According to HSE06, interstitial H near the interface of SiO2 on Si(001) under 1.5% biaxial tension (0.4 Å into the amorphous SiO2 from interface 1, bonded to 1 Si at charge +1, bonded to 1 H at charge -1) (remark: one site in one model; one charge is only metastable; includes a wider rearrangement of the stack; the defect moves or rebonds away from this site; not converged with the cell's size; its depth differs with its charge; this method missed its lab check) has a (+1/-1) charge transition level above the Si VBM of 1.00 eV, a separation of the Si conduction-band bottom from the +1/-1 charge-state transition level, E_CBM − ε of -0.12 eV, an ε(+1/-1) − E_VBM, a-SiO2 of 4.54 eV and a CTL (+1/-1) depth below the a-SiO2 CBM of 2.93 eV.